Computed values

| formula | symmetry | case | theory | remark | result |
|---|---|---|---|---|---|
| Sr2GeO4 | Fddd, orthorhombic | - | HSE06 | - | formation energy from the elements -2.6 eV/atom |
| LaBiAl2O6 | Imm2, orthorhombic | +3% [100] uniaxial strain | RS-DDH+SOC | - | computed minimum direct energy gap 4.902 eV |
| BaPdTe2 | I-4m2, tetragonal | - | HSE06 | - | computed band gap E_g 0.0 eV |
| Fe2CoMn3 | P2/m, monoclinic | - | r²SCAN | not the ground state; doubtful | V/N 10 Å³ per atom |
| Zn3InAl | P6_3mc, hexagonal | - | SG4 | - | V/N 17 Å³ per atom |
| WTi2C3 | Amm2, orthorhombic | - | r²SCAN | - | V/N 11 Å³ per atom |
| CaYNi2 | P4/mmm | - | r2SCAN+rVV10 | - | density of states within about 0.2 eV of the Fermi energy 0.548 states/eV per atom; average Fermi velocity 5.078 10⁵ m/s |
| SrAl2B2O7 | R32, rhombohedral | - | HSE06 | - | computed band gap E_g 6.4 eV |
| WMo2Pt | P4_2/mmc, tetragonal | - | AM05 | - | density of states within about 0.2 eV of the Fermi energy 0.944 states/eV per atom |
| AgZn2AlO4 | I-42m, tetragonal | - | LMBJ | doubtful | direction-averaged hole mass m_h (harmonic mean) 3.081 m_e |
| Be2SbN3 | Cmc2_1, orthorhombic | - | DD-RSH-CAM | - | computed minimum direct energy gap 3.569 eV |
| W2AlC | P6_3/mmc, hexagonal | - | PET-MAD-S 1.6 (machine-learned potential) | - | frequency of the lowest Γ-point optical mode (negative values denote imaginary frequencies) 51.74 cm^-1 |